DFT results

According to r2SCAN+rVV10, Rb2KTeH (P4/mmm) has a computed band gap of 2.86 eV.
At the DSH level, cesium zinc indium fluoride (CsZnInF6) (P312) shows a computed band gap of 11.18 eV.
At the HSE12 level, TiPdIn intermetallic (P63/mmc) (keeping the TiPdAl lattice) shows a computed band gap of 0.00 eV.
At the HSE06 level, ordered Sc0.5In0.25Al0.25N (R3m) (biaxially strained by +2.25% in the (0001) plane, cell otherwise fixed) shows a computed band gap of 2.08 eV.
At the GW (G0W0@r2SCAN) level, TiSSe (Pnma) (keeping the ZrSSe lattice) shows a computed band gap of 1.27 eV.
According to r²SCAN, ScInAl2N4 (P2/m) (at 2 GPa) has a computed band gap of 2.26 eV.
At the HSE06 level, CdZnS2 (Pmn21) shows a computed band gap of 2.59 eV.
According to r2SCAN-L, GaAl2N2P (P3m1) (-1.5% [11-20] uniaxial strain) has a computed band gap of 0.00 eV.